First-principles data

CsNS2O4F2 (P21/c) by r²SCAN shifted to the HSE06 gap → refractive index along the b axis at 589 nm 1.53, refractive index at 589 nm nearly normal to the ab plane 1.54, index of refraction at 589 nm along a principal axis tilted 6° from a 1.55
Ag3TcI2Cl6 (C2/m) by r²SCAN+rVV10 → Drude plasma frequency 1.28 eV, square root of the mean-square Fermi velocity 2.12 ×10⁵ m/s, ρ0λ product 66.2 ×10⁻¹⁶ Ω m², minimum plasma frequency 0.81 eV, largest principal plasma frequency 1.48 eV, ρλ along the most favorable axis 47.6 ×10⁻¹⁶ Ω m²